DFT results

1. trigonal Cu2InAlO4 in P-3m1: SevenNet-0+D3(BJ) (machine-learned potential) bulk modulus 143 GPa